DFT results

Calculations on the Co2SiZn(110) surface (P4/mmm) (3.8 Å thin film) with r²SCAN+rVV10 yield an electron work function of 4.88 eV.
With r²SCAN, we obtain for a neutral missing Cu atom in Au4CuPd3 (C2/m) (32-atom host supercell, chemical potentials taken from the elemental phases) a formation enthalpy of 0.98 eV.
With optB88-vdW, we obtain for a Sb dopant on a Se site (next to 1 Mo and 2 Nb) in Mo3NbS6Se2 (Pm) (sublattice concentration 1/4) (remark: doubtful: it includes the strain energy of another functional's geometry) a substitutional energy of 1.76 eV.
With GGA-PBEsol, we obtain for an In dopant on a Bi site (5-fold site) in Ag2BaBi2 (Cmme) (sublattice concentration 1/12) a substitutional energy of 0.39 eV.